{"formula": "CaNi₄O₈", "sg": "R3̄m", "xc": "revPBE0", "calculated largest Eg near the Fermi energy [eV]": 2.312, "calculated energy gap between occupied and unoccupied states [eV]": 2.312, "largest local magnetic moment (spin contribution) [μ_B]": 1.736}